| formula | case | method | remark | maximum ALD window temperature in a 50–400 °C scan [°C] |
|---|---|---|---|---|
| thermal ALD of Ru on Ru(0001) from Ru(EtCp)(dmpd), then O3, then H2 | doses: 10 Pa for 2 s then 100 Pa for 10 s then 100 Pa for 10 s, with 5 s purges, dmpd: 2,4-dimethylpentadienyl | a mean-field microkinetic model on optB88-vdW//rev-vdW-DF2 (worse than guessing on published processes) | this model missed its lab check; the model has no sink for the precursor's carbon, so any that stays limits growth; no sign that the precursor is stable | 400 |
| thermal (plasma-free) ALD of Rh on Rh(111), Rh(acac)(CO)2 + O3 chemistry | doses: 10 Pa for 2 s then 100 Pa for 10 s, with 5 s purges, acac: acetylacetonate | a mean-field microkinetic model on r2SCAN+rVV10//rev-vdW-DF2 (worse than guessing on published processes) | this model missed its lab check; the model has no sink for the precursor's carbon, so any that stays limits growth; no sign that the precursor is stable; the slab's lower magnetic state isn't used | 325 |